## NiSi2 in Fm-3m, stoichiometric crystal
RPBE + transition-state theory with r²SCAN vibrations results
remark: the same calculation in r2SCAN missed its lab check on diffusion in compounds; which defect holds an off-stoichiometry is unsure; leaves out a mechanism that could be faster
Arrhenius activation energy at 300 °C of the net-transport (not tracer) diffusivity of Si: 1.89 eV
log10 of the net-transport (not tracer) diffusivity of Si in cm²/s at 100 °C: -27.1
log10 of the net-transport (not tracer) diffusivity of Si in cm²/s at 300 °C: -18.1
log10 of the net-transport (not tracer) diffusivity of Si in cm²/s at 400 °C: -15.6

## cyclic adsorbate cyclo[C(CF3)CHC(CF3)OSiO] on an Ir(211) slab
rev-vdW-DF2 results
remark: this method missed its lab check
formation energy (against HF(g), CH4(g), H2O(g), SiH4(g) and H2(g)): 4.92 eV

## CO2 adsorbed on Mo(110)
rev-vdW-DF2 results
remark: this method missed its lab check
adsorption energy (negative if bound): -1.55 eV
formation energy (against H2O(g), CH4(g) and H2(g)): 0.43 eV

## reaction Ni(CO)4(g) + Al(CH3)3(g) → NiAl(s) + 3/2 C2H6(g) + 4 CO(g)
rev-vdW-DF2 results
remark: this method missed its lab check, putting depositions too far uphill
electronic reaction energy: 0.59 eV
reaction free energy with each gas at 1 bar (200 °C): -1.39 eV
reaction free energy with each gas at 1 bar (300 °C): -1.79 eV
reaction free energy with each gas at 1 bar (400 °C): -2.18 eV

## wurtzite GaN in P63mc, Zn on Ga's site, charge 0, spin 1/2, about Cs symmetry, nucleus: Ga with 4 N at 1.93 to 1.95 Å, 1.95 Å from the atom with the most spin
HSE06 results
quadrupole coupling eQVzz/h of ⁶⁹Ga: 8.55 MHz
field-gradient asymmetry η: 0.56
net spin on the atom (in its Voronoi cell): -0.004 electrons
net s spin on the atom (in its PAW sphere): -0.005 electrons
net p spin on the atom (in its PAW sphere): -0.007 electrons
net d spin on the atom (in its PAW sphere): 0.008 electrons

## α-cristobalite SiO2(101) with 4.9 single silanols per nm², band of the Si-O stretch of OH bonded to Hf and Si (mixed with the motion of the slab's own bonds; one mode per cell) at the reacting site after the step Hf-O-H* + HfCl4 → Hf-O-HfCl3* + HCl (earlier: HfCl4 binds at O-H and loses Cl as HCl, then H2O replaces the grafted group's Cl with OH, releasing HCl (three times)), 1.6 nm² cell
PBEsol results
remark: the product may have lower forms
mean length of the stretching bonds: 1.693 Å

## β-silicon nitride, Rh interstitial, spin state with total moment 2 μB for defect charge +1 and 1 μB for defect charge 0
DD-r²SCAN results
remark: such values missed their lab check
vertical emission energy if radiative (electron capture at charge +1): 2.23 eV
vertical photoionization energy (electron release from charge 0): 4.21 eV
vertical emission energy if radiative (hole capture at charge 0): 2.74 eV
vertical photoionization energy (hole release from charge +1): 4.72 eV

## F atom adsorbed on the amorphous Ta2O5 surface at 4.7 OH/nm², surface concentration 0.79E14 cm-2
r²SCAN+rVV10 results
remark: one small patch, and a learned potential made the glass; the surface is metastable, as it has a lower form
shortest bond from adsorbate F to surface Ta: 1.91 Å

## gaseous TaCl5(py), name: pentachloro(pyridine)tantalum
PBE0-D3(BJ)//ωB97X-D3(BJ) results
remark: not checked against measurements
vertical ionization energy: 9.83 eV
adiabatic ionization energy: 9.29 eV
vertical electron affinity: 1.98 eV
adiabatic electron affinity: 2.19 eV
anion vertical detachment energy: 2.44 eV

## the reaction Rh(EtCp)(CO)2* + H* → Rh(CO)2* + EtCpH* on Rh(111), EtCpH: 1-ethylcyclopentadiene
harmonic transition-state theory on optB88-vdW//rev-vdW-DF2 results
remark: the same calculation in rev-vdW-DF2 missed its lab check on barriers; the path may rise further; only an estimate, as no saddle converged
log10 of the forward rate constant in s⁻¹ (200 °C, per site at unit coverages): 1.1
log10 of the forward rate constant in s⁻¹ (300 °C, per site at unit coverages): 3.2
log10 of the forward rate constant in s⁻¹ (400 °C, per site at unit coverages): 4.7
log10 of the backward rate constant in s⁻¹ (300 °C, per site at unit coverages): 4.3

## O interstitial near the amorphous HfO2/amorphous InGaZnO4 interface, 3.9 Å from interface 1 in a-HfO2, coordinated by 3 Hf and 1 O in the +2 charge state and by 3 Hf in the -2 charge state
HSE06 results
remark: one site in one model; one charge is only metastable; the glass itself may hold the carrier; not converged with the cell's size; this method missed its lab check; includes rebonding
mass-weighted displacement ΔQ between the charge states (0/-1): 35.6 amu^½ Å

## beta-brass (CuZn) in Pm-3m
RPBE results
remark: not checked against measurements
product ρλ of resistivity and mean free path (constant mean free path): 7.40 ×10⁻¹⁶ Ω m²